Simulation summary

With PBEsol, we obtain for a cluster of 4 Ru atoms on a single layer of 1T-HfS2 (unreacted with the surface) (remark: the same calculation in r2SCAN+rVV10 missed its lab check; rests on an intact structure that is metastable against reacting with the surface; the flat form isn't level) an energy of the heaped or upright form less the flat-lying form of 2.79 eV. With harmonic transition-state theory on rev-vdW-DF2, we obtain for the CH3NC(CH3)NCHO + O → CH3NC(CH3)NCO + OH reaction with all species adsorbed on Cu(111) (remark: this method missed its lab check on barriers) a lg(kf/s⁻¹) at 200 °C, site-normalised, unit coverages of 0.4, a lg(kf/s⁻¹) at 300 °C, site-normalised, unit coverages of 2.6, a lg(kf/s⁻¹) at 400 °C, site-normalised, unit coverages of 4.2 and a log10 of the reverse rate constant in s⁻¹ at 300 °C, per site at unit coverages of 2.7.